Calculated properties

| formula | system | functional | remark | result |
|---|---|---|---|---|
| amorphous Ga-Zn oxide (Ga:Zn = 5:1) | Ga atom (with a share of the trapped electrons; neighbours O at 1.87, 1.94, 1.95 and 2.03 Å; nearest metal Ga at 2.47 Å; 4.9 Å from the defect) at interstitial H (charge -1; as a hydroxyl; nearest metals Ga at 2.3 Å, Zn at 2.4 Å, Ga at 2.6 Å, Ga at 3.1 Å and Zn at 3.2 Å) | LAK on r²SCAN geometries | such values missed their lab check; a learned potential made the glass; metals trap two of the electrons; the sign means little, as η is near 1 | quadrupole coupling C_Q of ⁷¹Ga 19.1 MHz; field-gradient asymmetry η 0.88 |
| amorphous indium-gallium oxide (1:5 In:Ga) | Ga atom (bonded to 4 O; to 5 O without the defect; 3.34 Å from the defect) at interstitial H (charge -1; as a hydroxyl; nearest metals Ga at 2.3 Å, Ga at 2.6 Å, In at 2.7 Å, Ga at 2.8 Å and Ga at 3.1 Å) | LAK on r²SCAN geometries | such values missed their lab check; a learned potential made the glass; metals trap two of the electrons, and in HSE06 such forms are almost never as stable as charge +1 | quadrupole coupling C_Q of ⁷¹Ga 26.0 MHz |
| amorphous indium-gallium oxide (1:2 In:Ga) | Ga atom (neighbours O at 1.83, 1.96, 2.05 and 2.07 Å; H at 1.68 Å; nearest metal Ga at 2.94 Å; 1.68 Å from the defect) at an O vacancy holding two H (charge 0; as two H on metals; the missing O was bonded to 1 In and 2 Ga; nearest metals Ga at 2.0 Å, Ga at 2.2 Å, In at 2.3 Å, Ga at 2.8 Å and Ga at 3.5 Å) | HSE06 on r²SCAN geometries | such values missed their lab check; a learned potential made the glass | quadrupole coupling C_Q of ⁷¹Ga 25.9 MHz; field-gradient asymmetry η 0.61 |
| amorphous Ga-Zn oxide (Ga:Zn = 1:1) | Ga atom (bonded to 4 O; 3.00 Å from the defect) at interstitial H (charge -1; as a hydroxyl; nearest metals Ga at 2.4 Å, Zn at 2.5 Å, Zn at 2.5 Å, Ga at 2.8 Å and Ga at 3.0 Å) | HSE06 on r²SCAN geometries | such values missed their lab check; a learned potential made the glass; metals trap two of the electrons | quadrupole coupling C_Q of ⁷¹Ga -14.7 MHz |
| amorphous In-Ga-Zn oxide (In:Ga:Zn = 1:1:4) | Ga atom (neighbours O at 1.83, 1.85 and 1.87 Å; H at 1.61 Å; nearest metal Zn at 2.97 Å; 1.61 Å from the defect) at an O vacancy holding one H (charge -1; as H on metal; the missing O was bonded to 1 In, 1 Ga and 2 Zn; nearest metals Ga at 1.9 Å, Zn at 2.1 Å, In at 2.4 Å, Zn at 2.6 Å and In at 3.3 Å) | LAK on r²SCAN geometries | such values missed their lab check; a learned potential made the glass; it may ionize in a larger cell; metals trap two of the electrons, and in HSE06 such forms are almost never as stable as charge +1; the sign means little, as η is near 1 | quadrupole coupling C_Q of ⁷¹Ga -7.0 MHz; field-gradient asymmetry η 1 |
| amorphous oxide with a metal composition of In:Ga:Zn = 3:1:1 | Ga atom (bonded to 4 O at 1.78 to 1.94 Å), pristine, quenched model 5 | r²SCAN with semicore states | such values missed their lab check; a learned potential made the glass | quadrupole coupling C_Q of ⁷¹Ga 22.9 MHz |
| amorphous oxide with a metal composition of In:Ga:Zn = 1:3:2 | Ga atom (bonded to 4 O; 2.88 Å from the defect) at interstitial H (charge +1; as a hydroxyl; nearest metals Ga at 2.4 Å, In at 2.5 Å, In at 2.5 Å, Zn at 2.7 Å and Ga at 2.9 Å) | HSE06 on r²SCAN geometries | such values missed their lab check; a learned potential made the glass | quadrupole coupling C_Q of ⁷¹Ga -9.9 MHz |
| amorphous gallium-zinc oxide (1:5 Ga:Zn) | Ga atom (with a share of the trapped electrons; neighbours O at 1.93, 1.96 and 2.03 Å; nearest metal Zn at 2.43 Å; 2.77 Å from the defect) at interstitial H (charge -1; as a hydroxyl; nearest metals Zn at 2.4 Å, Zn at 2.6 Å, Zn at 2.7 Å, Zn at 2.7 Å and Zn at 2.7 Å) | LAK on r²SCAN geometries | such values missed their lab check; a learned potential made the glass; metals trap two of the electrons, and in HSE06 such forms are almost never as stable as charge +1; includes a lasting rearrangement of the glass | quadrupole coupling C_Q of ⁷¹Ga -30.0 MHz; field-gradient asymmetry η 0.64 |
| a-Ga$_2$O$_3$ | Ga atom (with a share of the trapped electrons; neighbours O at 1.89, 1.96, 1.97 and 2.17 Å; nearest metal Ga at 2.78 Å; 1.66 Å from the defect) at an O vacancy (charge 0; the missing O was bonded to 3 Ga; nearest metals Ga at 1.4 Å, Ga at 1.7 Å, Ga at 2.5 Å, Ga at 3.3 Å and Ga at 3.4 Å) | LAK on r²SCAN geometries | such values missed their lab check; a learned potential made the glass | quadrupole coupling C_Q of ⁷¹Ga -12.3 MHz; field-gradient asymmetry η 0.70 |
| amorphous In-Ga-Zn oxide (In:Ga:Zn = 2:1:3) | Ga atom (bonded to 5 O; 2.71 Å from the defect) at interstitial H (charge +1; as a hydroxyl; nearest metals Zn at 2.4 Å, Zn at 2.5 Å, In at 2.5 Å, Ga at 2.7 Å and In at 2.7 Å) | DFT-r2SCAN | such values missed their lab check; a learned potential made the glass; includes a lasting rearrangement of the glass; the sign means little, as η is near 1 | quadrupole coupling C_Q of ⁷¹Ga 14.7 MHz; field-gradient asymmetry η 0.96 |
| amorphous gallium-zinc oxide (2:1 Ga:Zn) | Ga atom (bonded to 4 O; 2.96 Å from the defect) at interstitial H (charge -1; as H on metal; nearest metals Ga at 1.6 Å, Ga at 2.5 Å, Ga at 2.9 Å, Ga at 3.0 Å and Ga at 3.2 Å) | LAK on r²SCAN geometries | such values missed their lab check; a learned potential made the glass; usually not the lowest form at this charge | quadrupole coupling C_Q of ⁷¹Ga -18.7 MHz |
| amorphous In-Ga-Zn oxide (In:Ga:Zn = 1:3:6) | Ga atom (bonded to 4 O; to 5 O without the defect; 2.22 Å from the defect) at an O vacancy (charge 0; the missing O was bonded to 1 Ga and 3 Zn; nearest metals Zn at 1.5 Å, Ga at 2.2 Å, Zn at 2.4 Å, Zn at 2.6 Å and Ga at 3.1 Å) | DFT-r2SCAN | such values missed their lab check; a learned potential made the glass; it may ionize in a larger cell | quadrupole coupling C_Q of ⁷¹Ga 17.3 MHz; field-gradient asymmetry η 0.38 |